1. one Bi atom on suspended single-layer 1H-MoSe₂ containing one Mo vacancy, at the lowest-energy site: r2SCAN+rVV10 d_⊥ from the sheet mid-plane 0.00 Å, electrons lost by Bi according to Bader charge analysis 1.10 e, Hirshfeld magnetic moment of Bi 0.01 μ_B, total spin magnetic moment 1 μ_B, r_min(Bi–Se) 2.75 Å
2. Li adatom on free-standing graphene with a divacancy having 4 edge C atoms substituted by O, at its adsorption site: r2SCAN+rVV10 (remark: this method missed its lab check) d_⊥ from the sheet mid-plane 0.01 Å
3. Ta adatom on a free-standing 1T-TiS₂ monolayer with a nearest-neighbour S divacancy across the layer, one vacancy in the top and one in the bottom face, at its adsorption site: r2SCAN+rVV10 (remark: this method missed its lab check) d_⊥ from the sheet mid-plane 1.95 Å
4. one Mn atom on free-standing graphene with a single C vacancy, at 6% biaxial tension, at the transition state for passing through: r2SCAN+rVV10 d_⊥ from the sheet mid-plane 0.00 Å, electrons lost by Mn according to Bader charge analysis 1.14 e, Hirshfeld magnetic moment of Mn 2.90 μ_B, total spin magnetic moment 3 μ_B, r_min(Mn–C) 1.81 Å, ΔE_def(sheet) 0.21 eV
5. one Na atom on a perfect InSe monolayer without a substrate, at the highest point of the minimum-energy path through the sheet: r2SCAN+rVV10 d_⊥ from the sheet mid-plane 1.93 Å, electrons lost by Na according to Bader charge analysis 0.79 e, r_min(Na–Se) 2.56 Å, r_min(Na–In) 2.75 Å, ΔE_def(sheet) 1.15 eV
6. one He atom on free-standing graphene with a 21.8° tilt boundary of pentagons and heptagons, saddle-point configuration for penetration: r2SCAN+rVV10 absolute height relative to the sheet midplane 0.06 Å, in-plane radial distance r from the defect center 0.02 Å, atoms-in-molecules (Bader) charge of the helium atom -0.07 e, shortest guest–sheet He–C distance 1.63 Å, enlargement of the opening, measured as the mean in-plane movement of the guest's nearest neighbours away from it 0.06 Å, maximum atomic displacement in the sheet 0.35 Å
7. one Cl atom on free-standing graphene with a six-atom hole (one ring) whose 6 rim atoms are replaced by N, at the transition state for passing through: r2SCAN+rVV10 absolute height relative to the sheet midplane 0.02 Å, atoms-in-molecules (Bader) charge of the chlorine atom -0.09 e, magnetic moment in the PAW sphere of Cl 0.69 μB, shortest guest–sheet Cl–N distance 2.84 Å, maximum atomic displacement in the sheet 0.03 Å, energy cost of deforming the sheet 0.02 eV
8. single Li atom on freestanding 1H-WS₂ monolayer with an S divacancy formed by removing the top and bottom S atoms of one column, at its adsorption site: r2SCAN+rVV10 (remark: this method missed its lab check) d_⊥ from the sheet mid-plane 2.50 Å
9. one Cd atom on free-standing graphene with a 21.8° tilt boundary of pentagons and heptagons, at the transition state for passing through: r2SCAN+rVV10 d_⊥ from the sheet mid-plane 0.05 Å, electrons lost by Cd according to Bader charge analysis 0.90 e, Hirshfeld magnetic moment of Cd 0.00 μ_B, total spin magnetic moment 0 μ_B, r_min(Cd–C) 1.98 Å, ΔE_def(sheet) 11.68 eV
10. one Pd atom on free-standing pristine monolayer 1H-MoSe2, where it lands: r2SCAN+rVV10 (remark: this method missed its lab check) d_⊥ from the sheet mid-plane 2.91 Å
11. single Ru atom on freestanding pristine graphene, at its adsorption site: r2SCAN+rVV10 (remark: this method missed its lab check) d_⊥ from the sheet mid-plane 1.73 Å
12. one platinum atom on a free-standing, defect-free hexagonal BN monolayer, at its adsorption site: r2SCAN+rVV10 (remark: this method missed its lab check) d_⊥ from the sheet mid-plane 2.01 Å